[DFT-HSE06] MgBe₂S₃ in Cc, carriers: electrons: HSE06 conduction-band effective mass in the light-mass direction = 0.34 m₀, effective mass m* of electrons along the axis of largest mass from the HSE06 hybrid functional = 0.55 m₀, assured m*_DOS,e (HSE06) = 0.40 m₀, HSE06 conduction-band complexity factor = 1, assured n-type complexity factor calculated with the HSE06 hybrid functional = 1, HSE06 minimum direct CB1–CB2 splitting near the CBM = 1.94 eV
[DFT-HSE06] tricalcium aluminate in R3̄, carriers: electrons: HSE06 conduction-band effective mass in the light-mass direction = 0.45 m₀, effective mass m* of electrons along the axis of largest mass from the HSE06 hybrid functional = 0.47 m₀, assured m*_DOS,e (HSE06) = 0.45 m₀, HSE06 conduction-band complexity factor = 1, assured n-type complexity factor calculated with the HSE06 hybrid functional = 1, HSE06 minimum direct CB1–CB2 splitting near the CBM = 1.42 eV